When monoclinic ordered MgSn0.5Si0.5O3 in #12 is calculated with r²SCAN, the formation energy is -2.49 eV/atom. When TiHfTaGe6 in P2 is calculated with PBEsol, the formation energy is -0.47 eV/atom. When Na2AgAuF4 in Pm is calculated with HSE06 (remark: doubtful: it includes the strain energy of another functional's geometry), the formation energy is -1.74 eV/atom. When rhombohedral SbGaF6 in #148 is calculated with RPA@r2SCAN, the formation energy is -2.49 eV/atom.